- Hf3N2O3 (Cmcm, orthorhombic), at 6 GPa: PBE a-axis lattice constant 4.027 Å, cell parameter along the b axis 10.47 Å, lattice constant c 10.48 Å, mass per unit volume 9.189 g/cm3, average nearest-neighbor distance 2.079 Å
- CaLaAuSi3 (Amm2, orthorhombic), -1.5% biaxial strain in the (001) plane: r2SCAN a-axis lattice constant 4.183 Å, cell parameter along the b axis 8.636 Å, lattice constant c 14.33 Å, mass per unit volume 5.905 g/cm3, average nearest-neighbor distance 2.638 Å, min. La–1NN distance 3.143 Å
- AlB5N6 (Cm, monoclinic), +2.4% biaxial strain in the (001) plane: MACE-MPA-0 (machine-learned potential) E(ε) − E(0) 17.67 meV atom⁻¹, mean in-plane stress (negative in compression) 16.90 GPa
- Ni3Al4 (R-3m, rhombohedral), +6.75% shear strain between [0001] and [1-100]: PBE DOS near E_F (about ±0.2 eV) 0.564 states/eV per atom
- Ga4TeSeS2 (Pm, monoclinic): HSE06@PBE computed minimum direct band gap 2.139 eV
- Na2Zn2CTe (Pmm2, orthorhombic): PET-OMat-S (machine-learned potential) average volume per atom 21.8 Å3/atom
- elemental selenium (Pm-3m, cubic): MACE-MPA-0 (machine-learned potential) (remark: doubtful: it includes the strain energy of another functional's geometry) total-energy difference E − E_C2/m -16.91 meV atom⁻¹
- MgZn2O3 (Cm, monoclinic): LAK m_h* (harmonic average over directions) 0.856 m_0
- HfO2 (P42/nmc), +2% uniaxial strain along [001], other dimensions held: GW (G0W0 from PBE) computed minimum direct band gap 6.366 eV; vs experiment: unstrained HfO2 (phase not stated): smallest direct gap = 5.9 eV
- TiGeO4 (P-42_1m, tetragonal), on the lattice of SnGeO4: r2SCAN computed bandgap 1.69 eV
- ilmenite-type manganese metastannate, -2.25% biaxial strain in the (0001) plane: rigid-ion Morse (force field) E(ε) − E(0) 12.16 meV atom⁻¹, mean in-plane stress (negative in compression) -7.265 GPa
- Bi2ScLuO6 (P3m1, trigonal): SevenNet-l3i5 (machine-learned potential) minimum optical phonon frequency ω_min at the Γ point (imaginary modes negative) 43.58 1/cm
- PbBi4Te7 (P-3m1, trigonal): rev-vdW-DF2 heat of formation -0.26 eV atom⁻¹; vs experiment: formation enthalpy = -253 kJ/mol (298 K)
- Li2WCo3O8 (Cc): r2SCAN largest local spin magnetic moment μ_spin 2.900 Bohr magnetons
- Sn2ZrHfO6 (R3m): PBEsol (remark: without LO-TO splitting) maximum zone-center phonon frequency (no LO-TO splitting) 784 1/cm
- In2TeS (R-3m): PBE computed bandgap 0.00 eV